First-principles data

1. titanium aluminum chromium nitride Ti$_{3}$AlCrN$_{5}$ [Cm, No. 8]: TPSS density of states within about 0.4 eV of the Fermi level 0.376 states/eV per atom, spin polarisation near the Fermi level -3.78 %, largest spin moment on one atom 1.952 μB
2. TlAl [R-3m]: DFT (PBE) density of states within about 0.4 eV of the Fermi level 0.474 states/eV per atom
3. Cu4InAu3Sn4 [P4mm], Cd substituting for Au (site 3 of 3), 1 in 6: DFT (PBE) density of states within about 0.4 eV of the Fermi level 0.340 states/eV per atom
4. strontium copper antimonide SrCu$_{2}$Sb$_{2}$ [P4/nmm, No. 129]: DFT (PBEsol) density of states within about 0.4 eV of the Fermi level 0.292 states/eV per atom
5. SrAl$_{4}$ intermetallic [I4/mmm, No. 139], substitutional Y on the Sr site, substituted fraction x = 1/5: optB88-vdW density of states within about 0.4 eV of the Fermi level 0.336 states/eV per atom
6. B1 InSe: DFT (PBE) density of states within about 0.4 eV of the Fermi level 0.451 states/eV per atom
7. W$_{2}$Pt$_{3}$Au$_{3}$ intermetallic [P4mm, No. 99]: revPBE density of states within about 0.4 eV of the Fermi level 1.385 states/eV per atom
8. AsCaSbZn$_{2}$ [P3m1, No. 156], neutral Sb-site vacancy, 30-atom supercell: DFT (PBEsol) density of states within about 0.4 eV of the Fermi level 0.133 states/eV per atom
9. TaMoS3Se [P3m1], neutral Mo vacancy, 24-atom cell: optB88-vdW density of states within about 0.4 eV of the Fermi level 0.540 states/eV per atom
10. Ti2CO [R-3m]: DFT (PBEsol) density of states within about 0.4 eV of the Fermi level 0.392 states/eV per atom
11. Fe$_{2}$O$_{6}$Te [P4$_{2}$/mnm, No. 136], substitutional Se on the Te site, substituted fraction x = 1/4: DFT (PBE) (remark: not the ground state) density of states within about 0.4 eV of the Fermi level 0.479 states/eV per atom, spin polarisation near the Fermi level -37.30 %, net spin moment of the cell 28.18 μB, largest spin moment on one atom 3.521 μB
12. Mo$_{3}$Ru$_{6}$Co intermetallic [P3m1, No. 156]: DFT (PBEsol) (remark: doubtful) density of states within about 0.4 eV of the Fermi level 0.999 states/eV per atom
13. tantalum tungsten titanium carbide Ta$_{4}$WTiC$_{6}$ [C2/m, No. 12]: r²SCAN+rVV10 density of states within about 0.4 eV of the Fermi level 0.315 states/eV per atom
14. CNTiZr [P4/mmm, No. 123], substitutional Mo on the Ti site, substituted fraction x = 1/8: DFT (PBEsol) density of states within about 0.4 eV of the Fermi level 0.336 states/eV per atom
15. CuPt-ordered AsGa$_{2}$Sb [R3m, No. 160], substitutional Ge on the As site, substituted fraction x = 1/7: DFT (r2SCAN) (remark: doubtful) density of states within about 0.4 eV of the Fermi level 0.127 states/eV per atom
16. tantalum hafnium carbide Ta$_{3}$Hf$_{2}$C$_{5}$ [I4/mmm, No. 139], substitutional O on the C site (next to 6 Ta), with 4% oxygen: DFT (PBEsol) density of states within about 0.4 eV of the Fermi level 0.267 states/eV per atom